DFT results

Sc2BiO (P4/nmm) was studied in DFT (LDA), where its N(E) within ~0.2 eV of EF equals 0.465 states/eV per atom.

Within DFT-HSE06, a (100) slab of ZrInAl2 (I-4m2) (6.0 Å film) (remark: doubtful) is found to have a N(E) within ~0.2 eV of EF of 0.461 states/eV per atom.

A (110) film of MnAu2Zn (about 9 Å thick, with Pt for the outermost Au) was studied in DFT-HSE06, where its N(E) within ~0.2 eV of EF equals 0.311 states/eV per atom, its near-EF spin polarization equals -1.29 % and its maximum atom-resolved spin moment equals 4.545 μB.

Within DFT-r2SCAN, a (100) slab of Mn2FeCo (I-4m2) (6.9 Å film) is found to have a N(E) within ~0.2 eV of EF of 0.996 states/eV per atom, a near-EF spin polarization of -7.88 % and a maximum atom-resolved spin moment of 3.802 μB.

A (110) slab of SrTl (Pm-3m) (11.4 Å film) was studied in DFT-HSE06, where its N(E) within ~0.2 eV of EF equals 0.563 states/eV per atom.

Within mBEEF, NiAlS2 (I-42d) is found to have a N(E) within ~0.2 eV of EF of 0.319 states/eV per atom, a near-EF spin polarization of -99.93 % and a maximum atom-resolved spin moment of 0.877 μB.

A (001) slab of Pd4Ag (Immm) (20.8 Å film) was studied in DFT-PBEsol, where its N(E) within ~0.2 eV of EF equals 1.742 states/eV per atom.

The (110) surface of SrNi2In2 (C2/m) (11.4 Å film) was studied in r2SCAN+rVV10, where its N(E) within ~0.2 eV of EF equals 0.674 states/eV per atom.